RPBE predicts that the (111) twin boundary in MnP-type NiSi with interstitial oxygen (0.88 solute atoms/nm²) (remark: not checked against measurements) has a segregation energy relative to the equivalent site in bulk NiSi (negative if bound), most stable site of -1.77 eV.